Simulation summary

Eu₂Zn₂GeSn in P6̄m2, hexagonal was studied in HSE12s (remark: doubtful: it relaxed to a cell whose proportions differ from the given one's by over 8%), where its computed energy band gap equals 0.0 eV.
Within HSE06 hybrid DFT, LaMo₂Si₂C in P4/mmm, tetragonal is found to have a computed energy band gap of 0.0 eV.
Within PET-OMAD-S (machine-learned potential), Li₃MoO₃Br₃ in R3, rhombohedral is found to have an atomic volume of 17 Å³ per atom.
Ta₂TiSi₂C₅ in P3m1, trigonal (at 20 GPa) was studied in r2SCAN meta-GGA, where its volumetric strain equals -8.086 %.
La₂As₄O₈BrCl in I4/mmm, tetragonal was studied in MS0, where its conduction-band effective mass equals 0.25 m_0.
Within HSE06 hybrid DFT, Nb₂O₅ in C2/m, monoclinic (+1.5% shear strain between [001] and [010]) is found to have a computed lowest direct bandgap of 4.279 eV, a strain energy of 0.273 meV/atom and a shear component of the stress tensor of 0.324 GPa. When unstrained Nb2O5 (orthorhombic, Pbam) is measured, the band gap is 3.5 eV.
CsMg₂Cd₂As₃ in P4̄m2, tetragonal was studied in PET-MAD-S 1.6+D3(BJ) (machine-learned potential), where its K0 equals 32 GPa.
Within r2SCAN meta-GGA, CoReS4 in Cmmm is found to have a formation enthalpy of -0.3 eV/atom.
PbSnO₃ in P4/mbm, tetragonal was studied in r2SCAN meta-GGA, where its density equals 9.172 g cm⁻³, its ⟨dNN⟩ equals 2.177 Å, its a equals 5.714 Å, its lattice parameter c equals 4.147 Å and its Pb-site bond length averaged over the 8 nearest neighbours equals 2.751 Å. Experiment gives PbSnO3 (phase not stated) a density of 8.1 g/cm³.
TiAuF₆ in Fm3̄m, cubic was studied in TPSS, where its DOS within ~0.2 eV of EF equals 0.674 states/eV per atom.
Sr₃Sc₂Cr₂As₂O₅ in I4/mmm, tetragonal (on the lattice of Ba3Sc2Cr2As2O5) was studied in r2SCAN meta-GGA, where its DOS within ~0.4 eV of EF equals 0.255 states/eV per atom and its largest local magnetic moment (spin contribution) equals 3.360 μB.
Within SevenNet-0 (machine-learned potential), LiFeBr₂I₂ in C2, monoclinic (+1.5% biaxial strain in the (001) plane, other dimensions held) is found to have a strain energy of 0.884 meV/atom and a direction-averaged in-plane stress σip (positive for tension) of 0.238 GPa.